DFT results

Task: estimate the r2SCAN+U and HSE06 result for Sr2YNi2AlO7 [Ima2] (remark: signs depend on the cell's orientation).
Answer: e15 coefficient 0.02 C m⁻², e24 coefficient -0.06 C m⁻², e31 coefficient 0.39 C m⁻², e32 coefficient -0.18 C m⁻² and e33 coefficient -0.50 C m⁻²

Q: What does r2SCAN + SOC give for n-type carriers in pyrite-type magnesium ditelluride (remark: The undoped crystal's own electrons and holes change the coefficient by 10 μV/K or more up to 10¹⁸ per cm³ at 900 K, and the second set's often at heavier doping and lower temperature too. Those values hang on the gap, and on giving electrons and holes the same relaxation time. r2SCAN usually makes a gap too narrow. HSE06 gives these bands a gap of 1.73 eV)?
A: The Seebeck coefficient S at T = 900 K and doping concentration 1e+18 cm⁻³ is -660 uV/K, the Seebeck coefficient S at T = 900 K and doping concentration 1e+19 cm⁻³ is -485 uV/K, the Seebeck coefficient S at T = 900 K and doping concentration 1e+20 cm⁻³ is -301 uV/K and the Seebeck coefficient S at T = 900 K and doping concentration 1e+21 cm⁻³ is -166 uV/K.

Task: estimate the r2SCAN result for RhIn<sub>2</sub>S<sub>4</sub> [No. 74] (temp. 300 K).
Answer: phonon frequency below which 50% of the heat is carried for a grain size of 100 nm 54 1/cm and phonon frequency below which 90% of the heat is carried for a grain size of 100 nm 151 1/cm

Q: What does r2SCAN and r2SCAN+rVV10 give for K2ZnTe2 [Ibam]?
A: The highest LO frequency of the IR-active modes is 185 1/cm.